First-principles data

tetragonal CaYbAs in #139 was studied in r²SCAN, where its total magnetic moment per atom equals 0.0 μ_B/atom. Within r²SCAN, cubic IrAsSe in #198 is found to have a total magnetic moment per atom of 0.0 μ_B/atom. tetragonal Lu2BiZrO4 in #123 was studied in r2SCANh, where its total magnetic moment per atom equals 0.0 μ_B/atom. monoclinic PrNbO4 in #15 was studied in GGA-PBEsol (remark: 4f moments left out), where its total magnetic moment per atom equals 0.0 μ_B/atom. LuRh2B2 in Fddd was studied in r²SCAN, where its total magnetic moment per atom equals 0.0 μ_B/atom. Within r²SCAN, TlBa2La2Cu2O9 in I4/mmm is found to have a total magnetic moment per atom of 0.0 μ_B/atom. tetragonal Ir2ZrGa in #139 was studied in GGA-PBE, where its total magnetic moment per atom equals 0.0 μ_B/atom. hexagonal K2TeO3 in #173 was studied in GGA-PBE, where its total magnetic moment per atom equals 0.0 μ_B/atom. orthorhombic Mn(IO3)F in #62 was studied in r²SCAN, where its total magnetic moment per atom equals 0.0 μ_B/atom. orthorhombic BeO in #36 was studied in HSE, where its total magnetic moment per atom equals 0.0 μ_B/atom. hexagonal BaAuSn in #194 was studied in r²SCAN, where its total magnetic moment per atom equals 0.1 μ_B/atom. hexagonal W2Fe3Si in #194 was studied in r²SCAN, where its total magnetic moment per atom equals 1.2 μ_B/atom. Within r2SCAN+U, NiFe3O5F in C2 is found to have a total magnetic moment per atom of 0.0 μ_B/atom. Within r²SCAN, tetragonal LiPd2F5 in #141 is found to have a total magnetic moment per atom of 0.0 μ_B/atom. rhombohedral NiMnSb2O6 in #146 was studied in GGA-PBE, where its total magnetic moment per atom equals 0.1 μ_B/atom. Within r2SCAN+rVV10, cubic Na2Mn2P3O9N in #198 (remark: the magnetic order is undecided) is found to have a total magnetic moment per atom of 0.0 μ_B/atom.